With r²SCAN, we obtain for CaCl<sub>6</sub>SbTl (P312, No. 149) (in the unit cell of CsCaSbCl<sub>6</sub>) a hole eff. mass (directional harmonic avg.) of 2.264 m0. Calculations on CsNa<sub>2</sub>Se<sub>3</sub>TaTe (Cm, No. 8) with GGA-PBEsol yield a hole eff. mass (directional harmonic avg.) of 0.913 m0.